{"formula": "Ti4AlN3 MAX phase", "xc": "SevenNet-0 (machine-learned potential)", "E_form [eV per atom]": -1.51}